{"compound": "HfTi5C6 (hafnium titanium carbide)", "space_group": "C2/m", "method": "DFT-r2SCAN", "cell volume per atom [Å^3/atom]": 11}